Computed values

crystal & symmetry & theory & result \\
\hline
tetragonal Cu4FeS4 & I-42m & r2SCAN meta-GGA & elastic constant (C11) 123 GPa; elastic constant (C12) 64.5 GPa; elastic constant (C13) 69.2 GPa; elastic constant (C33) 117 GPa; elastic constant (C44) 39.2 GPa; elastic constant (C66) 48.0 GPa \\
monoclinic Pd8Ge2Bi & C2/m & r2SCAN meta-GGA & elastic constant (C11) 148 GPa; elastic constant (C12) 122 GPa; elastic constant (C13) 110 GPa; elastic constant (C22) 189 GPa; elastic constant (C23) 138 GPa; elastic constant (C33) 188 GPa \\
triclinic Fe5P6TeO24 & P1 & r2SCAN+U & elastic constant (C24) -17.4 GPa; elastic constant (C25) -7.3 GPa; elastic constant (C26) -23.7 GPa; elastic constant (C34) -9.2 GPa; elastic constant (C35) -16.3 GPa; elastic constant (C36) -14.1 GPa \\
orthorhombic Cs3OCl & Pnma & r2SCAN+rVV10 & elastic constant (C44) 7.7 GPa; elastic constant (C55) 7.8 GPa; elastic constant (C66) 12.8 GPa \\
monoclinic Nb2PtGa & P21/m & r2SCAN meta-GGA & elastic constant (C44) 55.4 GPa; elastic constant (C55) 65.2 GPa; elastic constant (C66) 74.4 GPa; elastic constant (C15) 2.4 GPa; elastic constant (C25) 17.9 GPa; elastic constant (C35) -29.8 GPa \\
orthorhombic RhPtZnIn & Pmmm & r2SCAN meta-GGA & elastic constant (C44) 87.7 GPa; elastic constant (C55) 87.0 GPa; elastic constant (C66) 93.6 GPa \\
RuSbTe & P21 & r2SCAN meta-GGA & elastic constant (C44) 76.1 GPa; elastic constant (C55) 66.9 GPa; elastic constant (C66) 91.8 GPa; elastic constant (C15) 7.7 GPa; elastic constant (C25) -13.8 GPa; elastic constant (C35) -20.2 GPa \\
orthorhombic CaNi2O4 & Pbcm & r2SCAN+U & elastic constant (C44) 93.6 GPa; elastic constant (C55) 77.4 GPa; elastic constant (C66) 78.8 GPa \\
orthorhombic Sc3NiCu2 & Cmmm & r2SCAN meta-GGA & elastic constant (C44) 48.1 GPa; elastic constant (C55) 48.2 GPa; elastic constant (C66) 42.5 GPa \\
monoclinic GdPd3As2 & C2/m & r2SCAN meta-GGA & elastic constant (C11) 200 GPa; elastic constant (C12) 99.5 GPa; elastic constant (C13) 108 GPa; elastic constant (C22) 177 GPa; elastic constant (C23) 114 GPa; elastic constant (C33) 158 GPa \\
monoclinic Na2MgHf2S6 & C2/m & r2SCAN meta-GGA & elastic constant (C44) 19.2 GPa; elastic constant (C55) 21.3 GPa; elastic constant (C66) 42.1 GPa; elastic constant (C15) -5.5 GPa; elastic constant (C25) 3.6 GPa; elastic constant (C35) 0.3 GPa \\
monoclinic NiPtSe4 & P2/m & r2SCAN+rVV10 & elastic constant (C11) 41.5 GPa; elastic constant (C12) 33.8 GPa; elastic constant (C13) 32.5 GPa; elastic constant (C22) 174 GPa; elastic constant (C23) 59.6 GPa; elastic constant (C33) 179 GPa \\
tetragonal Mg7Zr & I4/mmm & r2SCAN meta-GGA & elastic constant (C11) 70.5 GPa; elastic constant (C12) 34.1 GPa; elastic constant (C13) 36.1 GPa; elastic constant (C33) 63.9 GPa; elastic constant (C44) 51.7 GPa; elastic constant (C66) 42.5 GPa \\
triclinic C24H16Cd2N14O6 & P-1 & r2SCAN+rVV10 & elastic constant (C44) 5.2 GPa; elastic constant (C55) 3.9 GPa; elastic constant (C66) 5.3 GPa; elastic constant (C14) 0.2 GPa; elastic constant (C15) -1.7 GPa; elastic constant (C16) -1.2 GPa \\
rhombohedral CaCu3V4O12 & R-3 & r2SCAN+U & elastic constant (C15) -5.7 GPa \\
tetragonal Y12ZrIn3 & P4/mmm & r2SCAN meta-GGA & elastic constant (C11) 77.2 GPa; elastic constant (C12) 32.3 GPa; elastic constant (C13) 33.6 GPa; elastic constant (C33) 79.5 GPa; elastic constant (C44) 34.8 GPa; elastic constant (C66) 33.8 GPa \\
TbB3O6 & C2/c & r2SCAN meta-GGA & elastic constant (C46) 61.4 GPa \\
orthorhombic BaCa2RuO5 & Immm & r2SCAN meta-GGA & elastic constant (C11) 307 GPa; elastic constant (C12) 47.4 GPa; elastic constant (C13) 78.5 GPa; elastic constant (C22) 242 GPa; elastic constant (C23) 71.3 GPa; elastic constant (C33) 250 GPa \\
monoclinic Au7Al5 & C2/m & r2SCAN meta-GGA & elastic constant (C46) 17.0 GPa \\
triclinic Pb2B2O5 & P1 & r2SCAN meta-GGA & elastic constant (C24) 4.8 GPa; elastic constant (C25) 0.7 GPa; elastic constant (C26) -8.2 GPa; elastic constant (C34) 5.3 GPa; elastic constant (C35) 23.0 GPa; elastic constant (C36) -4.2 GPa \\
monoclinic K4CuAgSb2 & C2/m & r2SCAN+rVV10 & elastic constant (C11) 39.4 GPa; elastic constant (C12) 10.0 GPa; elastic constant (C13) 21.7 GPa; elastic constant (C22) 43.0 GPa; elastic constant (C23) 6.5 GPa; elastic constant (C33) 32.7 GPa \\
Sc4CTe2Se & P2/m & r2SCAN meta-GGA & elastic constant (C46) 8.0 GPa \\
orthorhombic Y3ReO7 & C2221 & r2SCAN meta-GGA & elastic constant (C44) 94.7 GPa; elastic constant (C55) 82.3 GPa; elastic constant (C66) 68.7 GPa \\
tetragonal YbHCl & P4/nmm & r2SCAN meta-GGA & elastic constant (C11) 105 GPa; elastic constant (C12) 29.5 GPa; elastic constant (C13) 37.8 GPa; elastic constant (C33) 50.0 GPa; elastic constant (C44) 41.0 GPa; elastic constant (C66) 43.1 GPa \\
C17H13AgClN3O4S & P-1 & r2SCAN+rVV10 & elastic constant (C45) -7.0 GPa; elastic constant (C46) -1.5 GPa; elastic constant (C56) 5.2 GPa \\
BiInS2 & R-3m & r2SCAN+rVV10 & elastic constant (C11) 96.6 GPa; elastic constant (C12) 42.5 GPa; elastic constant (C13) 33.6 GPa; elastic constant (C33) 224 GPa; elastic constant (C44) 5.3 GPa; elastic constant (C14) 2.3 GPa \\
monoclinic Sc6As2P3Te & C2/m & r2SCAN meta-GGA & elastic constant (C46) -8.0 GPa \\
monoclinic Mn4(C2O4)(PO4)2·2H2O & P21/c & r2SCAN+U+rVV10 & elastic constant (C44) 24.0 GPa; elastic constant (C55) 31.7 GPa; elastic constant (C66) 15.4 GPa; elastic constant (C15) 0.3 GPa; elastic constant (C25) -2.7 GPa; elastic constant (C35) 1.6 GPa \\
cubic Laves phase DyMn2 & - & r2SCAN meta-GGA & elastic constant (C11) 113 GPa; elastic constant (C12) 28.3 GPa; elastic constant (C44) 47.3 GPa \\
hexagonal SrPd3Sn2 & P6/mmm & r2SCAN meta-GGA & elastic constant (C11) 123 GPa; elastic constant (C12) 58.9 GPa; elastic constant (C13) 78.0 GPa; elastic constant (C33) 204 GPa; elastic constant (C44) 43.3 GPa \\
cubic Ni3CuO & Pm-3m & r2SCAN meta-GGA & elastic constant (C11) 304 GPa; elastic constant (C12) 112 GPa; elastic constant (C44) 44.9 GPa \\
Cu5O2(AsO4)2 & P-1 & r2SCAN meta-GGA & elastic constant (C24) -20.1 GPa; elastic constant (C25) -18.4 GPa; elastic constant (C26) -7.6 GPa; elastic constant (C34) -10.9 GPa; elastic constant (C35) -47.2 GPa; elastic constant (C36) -4.0 GPa \\